Computed values

indium aluminum gallium phosphide (In₃AlGa₂P₆) (P31m, #157), Hg_In center, 1 out of 9
functional: r²SCAN
lattice constant a: 6.908 Å
lattice constant c: 6.650 Å
mean distance from the doped site to its 4 nearest neighbours: 2.517 Å
change in volume per atom: -0.378 %

ZB AsGa(110) surface, t_film = 16.3 Å
functional: MS2
ionization potential: 5.11 eV
experiment: ionisation energy = 5.4 eV (single crystal, (110) face, cleaved surface, photoelectric yield spectra)

GeSi₆Sn (P4̄2m, #111), neutral V_Ge center, calculated in a cell of 32 atoms
functional: PW91
computed gap between filled and empty levels: 0.000 eV

lonsdaleite (C), (0001) slab, 8.3-Å-thick slab passivated with hydrogen
functional: GGA-PBEsol
computed band gap: 2.53 eV
experiment: bulk C (diamond, Fd-3m): band gap = 5.4 eV (300 K)